Computed values

## w-aluminum nitride, substitutional Os impurity at the Al site (Os_Al), charge 0, spin 1/2, about Cs symmetry, nucleus: N with 3 Al at 1.85 to 1.88 Å and 1 Os at 2.04 Å, 2.04 Å from the atom with the most spin, mean of 2 alike
DFT-HSE06 results
¹⁴N Fermi contact hyperfine constant: 4.19 MHz
¹⁴N anisotropic hyperfine constant b (A∥ = a + 2b): 4.30 MHz
¹⁴N NQCC: 1.90 MHz
quadrupole asymmetry parameter: 0.30
integrated spin magnetization in the atom's Voronoi volume: 0.079 electrons
s-orbital spin population in the atom's PAW sphere: 0.002 electrons

## wurtzite GaN [P63mc], Al on Ga's site next to Mn on Ga's site, charge 0, spin 2, about Cs symmetry, nucleus: N with 1 Al at 1.87 Å, 2 Ga at 1.94 Å and 1 Mn at 2.02 Å, 2.02 Å from the atom with the most spin
DD-PBE0 on HSE06 geometries results
¹⁴N Fermi contact hyperfine constant: 2.64 MHz
¹⁴N anisotropic hyperfine constant b (A∥ = a + 2b): 0.68 MHz
¹⁴N NQCC: -1.35 MHz
integrated spin magnetization in the atom's Voronoi volume: 0.069 electrons